Calculated properties

Calculations on rhombohedral PtPbF6 (R-3) (using the PdPbF6 cell parameters) with HSE12s (remark: doubtful: it relaxed to a cell whose proportions differ from the given one's by over 8%) yield a theoretical lowest direct band-gap energy E_dir of 4.986 eV.
With WC, we obtain for monoclinic Sr4Te2BrCl3 (Cm) a theoretical lowest direct band-gap energy E_dir of 2.941 eV.
With evGW0@r2SCAN, we obtain for Ba3Al4O9 (R-3m) a theoretical lowest direct band-gap energy E_dir of 6.084 eV.
With DD-r2SCANH, we obtain for AgSc2AsSe2 (I-4m2) a theoretical lowest direct band-gap energy E_dir of 2.703 eV.
With HSE06 hybrid DFT, we obtain for tetragonal Na2CdSnTe4 (I-4) a theoretical lowest direct band-gap energy E_dir of 1.923 eV.
Calculations on triclinic Sc2Cl2I3Br (P1) with HLE16 yield a theoretical lowest direct band-gap energy E_dir of 2.117 eV.
With M11-L, we obtain for Si3GeTe4I4 (P1) (-2.25% biaxial strain in the (010) plane) a theoretical lowest direct band-gap energy E_dir of 1.161 eV.
With PBE0, we obtain for tetragonal ordered BeSe0.5Te0.5 (I-42d) a theoretical lowest direct band-gap energy E_dir of 3.618 eV.